Computed values

Formula  System  Functional  Remark  ¹¹⁵In nuclear quadrupole coupling constant (C_Q) [MHz]
glassy InGaZnO4  In atom (bonded to 6 O at 2.07 to 2.43 Å), undefected host, quenched structure no. 8  HSE06 on r2SCAN geometries  such values missed their lab check, which had only other elements; a learned potential made the glass  -306